First-principles data

According to HSE06 hybrid DFT, the complex formed by a substitutional Au dopant and interstitial vanadium in diamond cubic Si (Fd-3m) (charge 0, spin 1, about C3v symmetry, nucleus: Si with 4 Si at 2.35 to 2.36 Å, 8.22 Å from the atom with the most spin, mean of 3 alike) (remark: the isotropic part lacks core polarization) has a Si-29 contact hyperfine constant of 6.19 MHz and an anisotropic ²⁹Si hyperfine constant b (A∥ = a + 2b) of 1.31 MHz.